First-principles data

crystal	symmetry	theory	εs
BaCdAs₂O₇	P-1	DFT (r2SCAN)	10.3
GaPOSe3	P1	DFT (r2SCAN)	8.0
C₁₀H₁₀LiNO₃	C2	r²SCAN and r²SCAN+rVV10	3.7
CaIr₂P₂	P3₂21	DFT (r2SCAN)	44.8